DFT-PBEsol run on Sc2Zn2InGaO8 (#8), neutral scandium vacancy (V_{Sc}) (site 2 of 2), 28-atom cell, μi = μi(pure element) finished: defect formation energy = 11.69 eV
PBE+D3(BJ) run on LiScS2 (#156), neutral sulfur vacancy (V_{S}) (site 1 of 6), 36-atom cell, μi = μi(pure element) finished: defect formation energy = 3.29 eV
DFT-r2SCAN run on Sn3SSe5 (#157), neutral hydrogen in an interstitial position (H_{i}), 27-atom cell, μi = μi(pure element) (remark: doubtful: it includes the strain energy of another functional's geometry) finished: defect formation energy = 0.63 eV
DFT-PBE run on SnGe2Si3N8 (C2), neutral Si-on-Ge antisite, 28-atom cell, from the pure elements (remark: doubtful: it includes the strain energy of another functional's geometry) finished: defect formation energy = -2.40 eV
TPSS run on SiO2 (#4), neutral silicon vacancy (V_{Si}) (site 1 of 2), supercell size: 36 atoms, chemical potential limit: O-rich (remark: doubtful: it includes the strain energy of another functional's geometry) finished: defect formation energy = 7.12 eV
PET-MAD-S 1.6 (machine-learned potential) run on Li2AgAuO2 (#69), neutral gold vacancy (V_{Au}), 36-atom cell, μi = μi(pure element) finished: defect formation energy = 0.75 eV
rSCAN run on Al7GaP4As4 (#25), neutral phosphorus vacancy (V_{P}) (next to 3 Al and 1 Ga), 32-atom cell, μi = μi(pure element) (remark: doubtful: it includes the strain energy of another functional's geometry) finished: defect formation energy = 4.68 eV
r2SCAN+D3(BJ)-ATM run on Ce2LaO3 (#164), neutral lanthanum self-interstitial (La_{i}), 24-atom cell, μi = μi(pure element) (remark: doubtful: it includes the strain energy of another functional's geometry) finished: defect formation energy = 9.39 eV
SevenNet-0 (machine-learned potential) run on AlSb (#216), neutral oxygen in an interstitial position (O_{i}), supercell size: 54 atoms, chemical potential limit: Sb-rich finished: defect formation energy = -1.54 eV
DFT-PBE run on PdSeS (#29), neutral palladium self-interstitial (Pd_{i}), 24-atom cell, μi = μi(pure element) (remark: doubtful: it relaxed to a cell whose proportions differ from the given one's by over 8%) finished: defect formation energy = 0.70 eV
PBE+D3(BJ) run on NbS2Cl2 (#12), neutral niobium vacancy (V_{Nb}), 30-atom cell, μi = μi(pure element) finished: defect formation energy = 5.47 eV
DFT-PBE run on Ta3NbC3Si (#71), neutral tantalum vacancy (V_{Ta}) (next to 5 C and 1 Si), 32-atom cell, μi = μi(pure element) finished: defect formation energy = 1.00 eV
revTPSS run on Na4RuPtSb4 (#2), neutral antimony vacancy (V_{Sb}), 30-atom cell, μi = μi(pure element) (remark: doubtful: it includes the strain energy of another functional's geometry) finished: defect formation energy = 1.67 eV
DFT-PBEsol run on Sn3SiO8 (Cmmm), neutral O vacancy (next to 3 Sn), 24-atom cell, from the pure elements finished: defect formation energy = 4.15 eV
PBE+D3 run on Sr2H2ClBr (#99), neutral hydrogen vacancy (V_{H}), 24-atom cell, μi = μi(pure element) (remark: doubtful: it includes the strain energy of another functional's geometry) finished: defect formation energy = 1.43 eV
r2SCAN+D3(BJ) run on Ga4PN3 (P-43m), neutral P vacancy, 64-atom cell, from the pure elements finished: defect formation energy = 1.97 eV
r2SCAN+D3(BJ) run on BaAgBi (#194), neutral barium vacancy (V_{Ba}), 24-atom cell, μi = μi(pure element) finished: defect formation energy = 4.38 eV
DFT-PBE run on BaHfAl4 (#160), neutral hafnium vacancy (V_{Hf}), referenced to the elemental phases, 24 atoms per supercell, biaxial ε∥ = +1% in (111) finished: defect formation energy = -0.13 eV
DFT-r2SCAN run on ordered Cd0.5Zn0.5Te (#160), neutral cadmium vacancy (V_{Cd}), 28-atom cell, μi = μi(pure element) finished: defect formation energy = 2.63 eV
DFT-PBEsol run on ZnO (#160), neutral lithium in an interstitial position (Li_{i}), 32-atom supercell at +1% equibiaxial strain parallel to (111), O-rich growth conditions (remark: doubtful: it includes the strain energy of another functional's geometry) finished: defect formation energy = -0.83 eV
vdW-DF-cx run on HfC (I4/mmm), neutral Hf vacancy, under +0.5% of biaxial strain in the (001) plane, 32-atom cell, Hf-rich (remark: doubtful: it includes the strain energy of another functional's geometry) finished: defect formation energy = 9.47 eV
DFT-PBE run on Si2CGe (#186), neutral silicon vacancy (V_{Si}) (4-fold site), 32-atom cell, μi = μi(pure element) (remark: doubtful) finished: defect formation energy = -0.38 eV
RPBE run on ordered Ge0.2Si0.8 (#74), neutral silicon vacancy (V_{Si}) (site 2 of 4), supercell size: 30 atoms, chemical potential limit: Ge-rich (remark: doubtful: it includes the strain energy of another functional's geometry) finished: defect formation energy = 2.88 eV
SevenNet-0 (machine-learned potential) run on η2-AlCu, neutral aluminum-on-copper antisite defect (Al_{Cu}) (site 1 of 3), supercell size: 30 atoms, chemical potential limit: Al-rich finished: defect formation energy = 0.26 eV